DFT results

At the mBEEF level, the (10-10) surface of NiAs-type BaO [P63/mmc] (6.5 Å film) shows an electron affinity (EA) of 0.91 eV. When BaO (Fm-3m) is measured, the electron affinity is 0.6 eV (approximate, oxide cathode, photoemission and absorption thresholds).
According to DFT (r2SCAN), the (001) surface of CdSe [P42/mnm] (8.6 Å film) has an electron affinity (EA) of 4.11 eV. In the lab, CdSe (P63mc) shows an electron affinity of 4.95 eV (approximate value).